According to r2SCAN, a (001)-oriented Sc$_{3}$GeTe$_{2}$ surface (space group Fddd, No. 70) (12.0 Å film) has a surface energy γ of 1.40 J m-2.

At the PBEsol level, RuCoGaGe (space group F-43m) shows a computed electronic band gap of 0.00 eV.

According to HISS, the Vac$_{\mathrm{O}}^{×}$ defect (next to 4 Bi) in Bi$_{4}$BaO$_{6}$Br$_{2}$ (space group I4/mmm, No. 139) (26-atom cell) has a DOS near E$_{F}$ (about ±0.4 eV) of 0.010 states/eV per atom.

At the PBE0-1/3 level, Ge$_{5}$Si (space group P$\bar{6}$m2, No. 187) shows a computed widest gap in the density of states around E$_{F}$ of 1.802 eV and a computed E$_{gap}$ (HOMO-LUMO) of 1.802 eV.

At the MACE-MPA-0 (machine-learned potential) level, MgZrO3 (space group R-3) shows an average volume per atom of 12.1 Å^3/atom.

At the r2SCAN level, a (11$\bar{2}$0)-oriented SnInYBr$_{6}$ surface (space group P312, No. 149) (3.7 Å film) shows a surface energy γ of 0.19 J m-2.

At the HSE06 level, Ta2Mo (space group P-3m1) (remark: doubtful: it includes the strain energy of another functional's geometry) shows a ΔE$_{f}$ of -0.11 eV/atom.

At the r2SCAN+SOC level, the Au$_{\mathrm{Ag}}$ defect in InAg (space group P6/mmm, No. 191) (1 in 18) (remark: doubtful: it includes the strain energy of another functional's geometry) shows a ΔE$_{sub}$ of -0.42 eV.

According to SOGGA, HfLaGe$_{3}$ (space group P6$_{3}$/mmc, No. 194) has a DOS near E$_{F}$ (about ±0.2 eV) of 0.238 states/eV per atom.

At the MACE-MPA-0 (machine-learned potential) level, the Vac$_{\mathrm{As}}^{×}$ defect in Ni$_{4}$ScAs$_{2}$ (space group P4$_{2}$/mnm, No. 136) (28-atom cell, from the pure elements) shows a defect formation energy of 2.68 eV.

According to r2SCAN, ScY$_{3}$Si$_{6}$Ge$_{6}$ (space group Cm, No. 8) has a DOS near E$_{F}$ (about ±0.4 eV) of 0.328 states/eV per atom, a Hill-averaged shear modulus G$_{H}$ of 62.41 GPa, a Young's modulus (Voigt–Reuss–Hill average) of 150.9 GPa, a ΔH$_{mix}$ relative to Y$_{2}$Si$_{3}$Ge$_{3}$ (C2/m) and Sc$_{2}$Si$_{3}$Ge$_{3}$ (C2/m) of 5.802 meV/atom, a Poisson's ratio (Voigt–Reuss–Hill average) of 0.209 and an isotropic aggregate V$_{P}$ of 5.870 km/s.

According to PBEsol, Li3Lu3SeS5 (space group Cm) has a ΔE$_{f}$ of -1.85 eV/atom.

At the MS0 level, Li$_{2}$TiF$_{6}$ (lithium hexafluorotitanate) (space group P$\bar{3}$1m, No. 162) shows a ΔE$_{f}$ of -3.32 eV/atom.

According to GAM, CaGe$_{2}$ (calcium digermanide) (space group P$\bar{3}$m1, No. 164) has a DOS near E$_{F}$ (about ±0.4 eV) of 0.244 states/eV per atom.

According to HSE06, the As$_{\mathrm{i}}^{×}$ defect in AgAsO$_{3}$ (space group R$\bar{3}$, No. 148) (30-atom cell) has a computed widest gap in the density of states around E$_{F}$ of 2.607 eV and a computed E$_{gap}$ (HOMO-LUMO) of 0.000 eV.

At the r2SCAN+SOC level, a (010)-oriented TiNiSi-type PtTiGe surface (5.8 Å film) shows a DOS near E$_{F}$ (about ±0.2 eV) of 0.861 states/eV per atom.